Calculations on a Mo-for-Hf substitution in monoclinic HfO2 (total magnetization (μB): 0 for q = +2, 1 for q = +1) with HISS (remark: such values missed their lab check) yield a photoluminescence linewidth at 0 K for recombination of a conduction-band electron with the defect in charge state +2 of 0.58 eV.